Calculated properties

Q: What does DFT-PBEsol give for the neutral N interstitial in Mg₈SrZn₄ (I4/mmm) (52-atom cell)?
A: The density of states within about 0.4 eV of the Fermi level is 0.396 states/eV per atom.

Task: estimate the DFT-HSE06 result for B₃Ti₂ (Cmcm).
Answer: density of states within about 0.4 eV of the Fermi level 0.221 states/eV per atom

Q: What does HISS give for a neutral vacancy on the Ni sublattice (next to 2 Ni, 2 Pt and 8 Zn) in Ni₃PtZn₄ (Pmmm) (32-atom cell) (remark: doubtful: the average over energy may be far from the value at the Fermi level itself, and can even change the other way)?
A: The density of states within about 0.4 eV of the Fermi level is 0.216 states/eV per atom.

Task: estimate the DFT-HSE06 result for Pd3Te4 (C2/m).
Answer: density of states within about 0.4 eV of the Fermi level 0.422 states/eV per atom

Q: What does DFT-PBEsol give for substitutional Re on the Mn site in Ruddlesden-Popper Mn₂O₇Sr₃ (1 in 8) (remark: not the ground state; doubtful: the moment doesn't fit the electron count, so bands are partly filled on this k-mesh)?
A: The density of states within about 0.4 eV of the Fermi level is 0.160 states/eV per atom, the spin polarisation near the Fermi level is -4.63 %, the net spin moment of the cell is 20.93 μB and the largest spin moment on one atom is 2.660 μB.

Task: estimate the DFT-PBEsol result for substitutional Hf on the In site in CuAl2-type AgIn₂ (1 in 16).
Answer: density of states within about 0.4 eV of the Fermi level 0.418 states/eV per atom

Q: What does DFT-HSE06 give for a neutral Al vacancy (5-fold site) in SrMgAgAl2 (Imm2) (25-atom cell)?
A: The density of states within about 0.4 eV of the Fermi level is 0.440 states/eV per atom.

Q: What does rVV10 give for substitutional K on the Hf site (13-fold site) in Hf₃Te₂ (I4/mmm) (1 in 15)?
A: The density of states within about 0.4 eV of the Fermi level is 0.564 states/eV per atom.

Q: What does DFT-r2SCAN give for a neutral In-on-Au antisite in AuIn₄Ni (P4/mmm) (24-atom cell)?
A: The density of states within about 0.4 eV of the Fermi level is 0.348 states/eV per atom.

Q: What does DFT-r2SCAN give for the neutral N interstitial in Cu₅Rh₃ (R-3m) (32-atom cell)?
A: The density of states within about 0.4 eV of the Fermi level is 0.756 states/eV per atom.

Q: What does r2SCAN+SOC give for a neutral Sc-on-Pt antisite in CaScPt2Ga2 (P-3m1) (36-atom cell)?
A: The density of states within about 0.4 eV of the Fermi level is 0.541 states/eV per atom.

Q: What does HSEsol give for N₃W₂ (Cm) (remark: doubtful: the average over energy may be far from the value at the Fermi level itself, and can even change the other way)?
A: The density of states within about 0.4 eV of the Fermi level is 0.046 states/eV per atom.

Task: estimate the revTPSS result for substitutional Cu on the Pt site in Mg₂PtSn (P4/mmm) (1 in 8).
Answer: density of states within about 0.4 eV of the Fermi level 0.348 states/eV per atom

Q: What does DFT-HSE06 give for Si substituting for Ga in Sc4RuCu2Ga (R-3m) (1 in 4)?
A: The density of states within about 0.4 eV of the Fermi level is 0.467 states/eV per atom.

Task: estimate the DFT-HSE06 result for substitutional Sb on the N site (site 1 of 3) in CN₅Nb₄Ta₂ (P-6m2) (1 in 20).
Answer: density of states within about 0.4 eV of the Fermi level 0.219 states/eV per atom

Task: estimate the HSEsol result for TaV3Pt4 (Fmm2).
Answer: density of states within about 0.4 eV of the Fermi level 0.603 states/eV per atom and energy of mixing from VPt and TaPt in the Pmma structure -13.49 meV/atom

Q: What does DFT-r2SCAN give for a neutral vacancy on the Ta sublattice (9-fold site) in B₂PTa₅ (Fmmm) (32-atom cell)?
A: The density of states within about 0.4 eV of the Fermi level is 0.294 states/eV per atom.

Task: estimate the DFT-PBEsol result for substitutional In on the Pd site in NiPdScSi₃ (C2/m) (1 in 8).
Answer: density of states within about 0.4 eV of the Fermi level 0.365 states/eV per atom

Q: What does rVV10 give for a neutral Sn-on-Ge antisite in GeSnTe₃ (P-31m) (30-atom cell)?
A: The density of states within about 0.4 eV of the Fermi level is 0.420 states/eV per atom.

Task: estimate the DFT-HSE06 result for a 2D form of AsGe₉S₉Se₈ (middle pair).
Answer: density of states within about 0.4 eV of the Fermi level 0.086 states/eV per atom

Q: What does DFT-PBEsol give for Ag₅Cu₃ (P4mm)?
A: The density of states within about 0.4 eV of the Fermi level is 0.281 states/eV per atom.

Task: estimate the WC result for Nb.
Answer: density of states within about 0.4 eV of the Fermi level 1.464 states/eV per atom

Q: What does DFT-r2SCAN give for Bi₈Pd₃Pt (R-3)?
A: The density of states within about 0.4 eV of the Fermi level is 0.419 states/eV per atom.

Task: estimate the SOGGA11 result for Pt substituting for Si (next to 3 Co and 6 Ti) in TiCoSi (P-62m) (1 in 9) (remark: doubtful: the average over energy may be far from the value at the Fermi level itself, and can even change the other way).
Answer: density of states within about 0.4 eV of the Fermi level 0.763 states/eV per atom